With rev-vdW-DF2, we obtain for Al(CH3CH(CH2)CH3)(Me-amd) adsorbed on Al/Ni-terminated NiAl(110) (Me-amd: N,N'-dimethylacetamidinate) a d_max(C-N) within the adsorbate of 1.47 angstrom.

Calculations on Ta((CH3)3CN)(HN(CH3)2)(N(CH3)2)N adsorbed on N-terminated ε-TaN(10-11) with rev-vdW-DF2 yield a d_max(C-N) within the adsorbate of 1.49 angstrom.

With rev-vdW-DF2, we obtain for SiH3N(CH3)2 adsorbed on Si-terminated CoSi2(111) precovered with 3.6 N(CH3)2 per nm² (1.12 nm² cell) a d_max(C-N) within the adsorbate of 1.46 angstrom, a N–Si bond length in the adsorbate of 1.73 angstrom and a d_max(Si-H) within the adsorbate of 1.50 angstrom.

Calculations on Co(iPr-dad) adsorbed on Al/Co-terminated CoAl(110) (iPr-dad: 1,4-diisopropyl-1,4-diazabutadiene) with rev-vdW-DF2 yield a d_max(C-N) within the adsorbate of 1.50 angstrom and a C–H bond length in the adsorbate of 1.20 angstrom.